1. Cd₂₄Zn₇CrO₃₂ [Cm]: r2SCAN (remark: the magnetic order is undecided) net moment 0.0 μB/atom
2. Si₆O₁₁(C₄H₁₀N₂)(OH)₂ [C2/c]: HSE06 net moment 0.0 μB/atom
3. ZnInAlTe₄ [I4̄]: HSE06+D3 net moment 0.0 μB/atom
4. rhombohedral Bi2Se3 [R-3m]: optB86b-vdW net moment 0.0 μB/atom
5. Ge₂Te₃ [P3̄1m]: r2SCAN+rVV10 net moment 0.0 μB/atom
6. VO₂(M1): r2SCAN+U+rVV10 (remark: the magnetic order is undecided) net moment 0.3 μB/atom
7. Ag₄TeO₅ [C2/c]: r2SCAN net moment 0.0 μB/atom
8. PbMnO₃ [C2/c]: r2SCAN net moment 0.0 μB/atom
9. Hf₃PN [Cmcm]: r2SCAN net moment 0.0 μB/atom
10. cubic Y2O3 [Ia-3]: r2SCAN+rVV10 net moment 0.0 μB/atom
11. CaAlBi [I4/mmm]: r2SCAN+rVV10 net moment 0.0 μB/atom
12. Pb2TeSe [R-3m]: r2SCAN+rVV10 net moment 0.0 μB/atom
13. Ba₂Ca₃Mg₂ [Cmmm]: PBEsol net moment 0.0 μB/atom
14. Ca3Pt4Al7 [Immm]: r2SCAN net moment 0.0 μB/atom
15. Ni₅Pt₆Ge [Immm]: r2SCAN net moment 0.5 μB/atom
16. BaV₁₀O₁₅ [Cmce]: r2SCAN+U (remark: the magnetic order is undecided) net moment 0.0 μB/atom
17. BiGa₇P₈Se₃₂ [I222]: optB86b-vdW net moment 0.0 μB/atom
18. LaPd₂Pt₃ [P6/mmm]: revTPSS net moment 0.0 μB/atom
19. K₅AuAs₂ [P6₃/mmc]: r2SCAN+rVV10 net moment 0.0 μB/atom
20. ferroelectric orthorhombic ZrO₂: SCAN net moment 0.0 μB/atom
21. Cs₂CaBr₄ [I4/mmm]: r2SCAN+rVV10 net moment 0.0 μB/atom
22. BaNdGaO4 [P212121]: HSE06 (remark: 4f moments left out) net moment 0.0 μB/atom
23. YCu2P2 [P-3m1]: r2SCAN net moment 0.0 μB/atom
24. K₂TeO₃ [P3̄]: r2SCAN net moment 0.0 μB/atom
25. InAsSe [Pnma]: optB86b-vdW net moment 0.0 μB/atom
26. CaZrGe₂O₇ [C2/c]: r2SCAN net moment 0.0 μB/atom
27. Y₂Si₃O₉ [P6₃/mcm]: r2SCAN net moment 0.0 μB/atom
28. Ti₄N₃ [R3̄m]: r2SCAN+rVV10 net moment 0.0 μB/atom
29. olivine-type Mg₂GeSe₄: r2SCAN net moment 0.0 μB/atom
30. URuGa [P6̄2m]: r2SCAN net moment 0.7 μB/atom
31. beta-W-type Nb₃In: r2SCAN net moment 0.0 μB/atom
32. Sn₂(BF₄)F₃ [P2₁/c]: r2SCAN+rVV10 net moment 0.0 μB/atom